Calculated properties

Hf2TcRu [Fm-3m]
functional: r2SCAN
PDOS(E_F) of hafnium 5d orbitals per eV per atom of Hf: 0.27
PDOS(E_F) of technetium 4d orbitals per eV per atom of Tc: 0.68
PDOS(E_F) of ruthenium 4d orbitals per eV per atom of Ru: 0.51